Calculations on Zn substituting for Mg (site 4 of 4) in Ca3Mg7Ag4 (C2/m) (1 in 21) with HSE yield a substitutional energy of -0.02 eV. Calculations on a thin (101)-oriented layer of Mg₃AuAg₂ (slab thickness ca. 9 Å, Miller indices {310} in the underlying cubic lattice, Cd substitution at the outermost Ag positions) with optB88-vdW yield a work function of 3.79 eV. Calculations on Li substituting for Ni in Sc4Ni2ZnGa (R-3m) (1 in 8) with r²SCAN yield a substitutional energy of 0.73 eV. Calculations on the (001) surface plane of orthorhombic VNiGe (#62) (14.0 Å slab) with WC yield a density of states within about 0.2 eV of the Fermi energy of 0.863 states/eV per atom. Calculations on a (001) film of PaCl4 (about 8 Å thick, with I for the outermost Cl) with SCAN+rVV10 yield a valence band maximum below the vacuum level of 4.72 eV. With r2SCAN+rVV10, we obtain for Ni2Al2Se5 (P-3m1) (remark: not the ground state; doubtful) an average volume per atom of 20.3 A^3/atom. Calculations on cubic MnNi₃Te₄ (#215) with DFT-LDA (remark: not the ground state) yield a magnetic moment of 0.33 μB/atom. Calculations on glaserite-type Rb₃NaRu₂O₈ with r²SCAN yield a computed maximum gap around the Fermi energy of 1.127 eV and a computed energy gap between occupied and unoccupied states of 1.127 eV.